First-principles data

With PBEsol, we obtain for N substituting for O (next to 2 Cd, 1 Ga and 1 In) in GaInCdO₄ (space group Cm) (substitution level 1/16) a substitution energy of 4.45 eV.

With r2SCAN+rVV10, we obtain for Mn substituting for vanadium in tetragonal scheelite VBiO₄ (space group I4₁/a) (substitution level 1/4) a substitution energy of 3.79 eV.